Crystal  Case  Functional  Remark  Singlet TS entropy relative to isolated reactants (T = 298 K, p = 1 bar) [J/(mol K)]  ZPE correction to the singlet barrier height measured from the isolated reactants [kJ/mol]
the gas-phase protolysis MoH2(EtCp)2 + HI → MoH2(EtCp)I + EtCpH  EtCpH: 1-ethylcyclopentadiene  ωB97X-D3(BJ)  -  -154.3  0.7
protonolysis reaction Al(C2H5)3 + CH3C(O)OH → Al(CH3C(O)O)(C2H5)2 + C2H6 in the gas phase  -  ωB97X-D3(BJ)  -  -191.8  -1.2
gas-phase silylation Ni(tmeda)Cl2 + SiH2Cl2 → Ni(SiHCl2)(tmeda)Cl + HCl  tmeda: tetramethylethylenediamine  ωB97X-D3(BJ)  spin-contaminated  -198.7  -1.3
gas-phase silylation Mo(CH2CHCH2)Cp(CO)2 + SiH2Cl2 → Mo(SiHCl2)Cp(CO)2 + CH3CHCH2  -  ωB97X-D3(BJ)  -  -167.6  -2.7